Computed values

pristine Cu(111), reaction Ru(tmm)(CO)3 → Ru(tmm)(CO)2* + CO* (Ru(tmm)(CO)3 = tricarbonyl(trimethylenemethane)ruthenium) at a full inhibitor layer of methanethiol (bound by MeSH → CH3S* + ½ H2; 6.1 per nm²), less one molecule per cell,, 1.48 nm² supercell, gas pressure 10 Pa by transition-state theory on rev-vdW-DF2//r2SCAN+rVV10 (remark: not checked against measurements; a spectator ligand has slipped on or left its metal; an unconfirmed saddle; the inhibitors move aside, over an unknown barrier; the product can fall back, so it assumes a further step that takes 1 s; the top may be a constrained point on the way into the layer; with estimated vibrations) -> log10 of the net rate per site in s⁻¹ at 150 °C, ignoring competing reactions -25.7, log10 of the net rate per site in s⁻¹ at 250 °C, ignoring competing reactions -23.3, log10 of the net rate per site in s⁻¹ at 350 °C, ignoring competing reactions -21.7
amorphous SiO2 film surface with an areal OH density of 4.1/nm², reaction O-H* + MoOCl4 → O-MoOCl3* + HCl at a full inhibitor layer of trimethoxy(propyl)silane (bound by Si(nPr)(OMe)3 + H* → SiC5H13O2* + CH4O; 2.8 per nm²), 1.45 nm² supercell, gas pressure 10 Pa by transition-state theory on rev-vdW-DF2//r2SCAN+rVV10 (remark: not checked against measurements; one patch of a glass that a learned potential made; the slab has a lower form; with estimated vibrations) -> log10 of the net rate per site in s⁻¹ at 250 °C, ignoring competing reactions -25.7, log10 of the net rate per site in s⁻¹ at 400 °C, ignoring competing reactions -20.2, log10 of the net rate per site in s⁻¹ at 550 °C, ignoring competing reactions -16.7
pristine Ru(0001), reaction Hf(NEtMe)4 → C12H31HfN4* + H* (by C-H scission; Hf(NEtMe)4 = tetrakis(ethylmethylamido)hafnium) at a full inhibitor layer of aniline (bound by aniline → C6H6N* + ½ H2; 1.9 per nm²), less one molecule per cell,, 1.57 nm² supercell, gas pressure 10 Pa by transition-state theory on rev-vdW-DF2//r2SCAN+rVV10 (remark: not checked against measurements; assumes that the H is carried off; with estimated vibrations) -> log10 of the net rate per site in s⁻¹ at 150 °C, ignoring competing reactions 4.1, log10 of the net rate per site in s⁻¹ at 250 °C, ignoring competing reactions 4.1, log10 of the net rate per site in s⁻¹ at 350 °C, ignoring competing reactions 4.0
Cl-terminated Si(100)-(2×1), one Cl per surface dimer atom, reaction GeH4 → GeH3* + H* (opening one of the surface's Si-Si bonds), 1.18 nm² supercell, gas pressure 10 Pa by transition-state theory on optB88-vdW//r2SCAN+rVV10 (remark: r2SCAN+rVV10 missed its lab check on sticking probabilities; an approximate top, which may be no true saddle; the product can fall back, so it assumes a further step that takes 1 s) -> log10 of the net rate per site in s⁻¹ at 150 °C, ignoring competing reactions -20.2, log10 of the net rate per site in s⁻¹ at 250 °C, ignoring competing reactions -16.0, log10 of the net rate per site in s⁻¹ at 350 °C, ignoring competing reactions -14.7, log10 of the net rate per site in s⁻¹ at 450 °C, ignoring competing reactions -14.2
non-crystalline Si3N4 with 4.3 surface NH2 and 4.3 surface NH per square nanometer, reaction N-[C3H7Cl2Si]* + HfCl4 → N-HfCl3* + [C3H7Cl2Si]Cl at a full inhibitor layer of trichloro(propyl)silane (bound by Si(nPr)Cl3 + H* → SiC3H7Cl2* + HCl; 2.6 per nm²), 1.16 nm² supercell, gas pressure 10 Pa by transition-state theory on rev-vdW-DF2//r2SCAN+rVV10 (remark: not checked against measurements; a higher saddle may lie on the way; its edge-sharing tetrahedra may be unusually reactive; one patch of a glass that a learned potential made; the slab has a lower form; with estimated vibrations) -> log10 of the net rate per site in s⁻¹ at 150 °C, ignoring competing reactions -31.3, log10 of the net rate per site in s⁻¹ at 250 °C, ignoring competing reactions -25.7, log10 of the net rate per site in s⁻¹ at 350 °C, ignoring competing reactions -21.8
bare TiN(100), reaction [CO2]H* + RuO4 → [CO2]ORuO2(OH)* at a full inhibitor layer of HCOOH (bound by HCOOH → CHO2* + ½ H2; 5.6 per nm²), 1.78 nm² cell, gas at 10 Pa by transition-state theory on r2SCAN+rVV10 (remark: not checked against measurements; its electronic state is in doubt; the adsorbed precursor is ionized, so this holds only at about one per cell; with estimated vibrations) -> log10 of the net rate per site in s⁻¹ at 150 °C, ignoring competing reactions 4.3, log10 of the net rate per site in s⁻¹ at 250 °C, ignoring competing reactions 4.1, log10 of the net rate per site in s⁻¹ at 350 °C, ignoring competing reactions 3.6
amorphous HfO2 film surface with an areal OH density of 6.7/nm², reaction O-H* + Hf(NMe2)4 → O-Hf(NMe2)3* + HNMe2 (Hf(NMe2)4 = tetrakis(dimethylamido)hafnium) at a full inhibitor layer of methanesulfonic acid (bound by MeSO3H + OH* → CH3SO3* + H2O; 4.2 per nm²), less one molecule per cell,, 1.19 nm² supercell, gas pressure 10 Pa by transition-state theory on optB88-vdW//r2SCAN+rVV10 (remark: not checked against measurements; an unconfirmed saddle; one patch of a glass that a learned potential made; the reference layer relaxed to a lower form; the separated products may be too high; with estimated vibrations) -> log10 of the net rate per site in s⁻¹ at 150 °C, ignoring competing reactions -0.3, log10 of the net rate per site in s⁻¹ at 250 °C, ignoring competing reactions -1.6, log10 of the net rate per site in s⁻¹ at 350 °C, ignoring competing reactions -2.6
amorphous Al2O3 with 7.2 OH per nm², reaction O-[C4H12NSi]* + MoOF4 → O-MoOF3* + [C4H12NSi]F at a full inhibitor layer of bis(dimethylamino)dimethylsilane (bound by SiMe2(NMe2)2 + H* → SiC4H12N* + C2H7N; 1.8 per nm²), less one molecule per cell,, 1.11 nm² cell, gas at 10 Pa by transition-state theory on optB88-vdW//r2SCAN+rVV10 (remark: not checked against measurements; from a constrained structure, not a true saddle; one patch of a glass that a learned potential made; other bonds change too; the slab has a lower form; with estimated vibrations) -> log10 of the net rate per site in s⁻¹ at 250 °C, ignoring competing reactions 4.2, log10 of the net rate per site in s⁻¹ at 400 °C, ignoring competing reactions 4.2, log10 of the net rate per site in s⁻¹ at 550 °C, ignoring competing reactions 4.1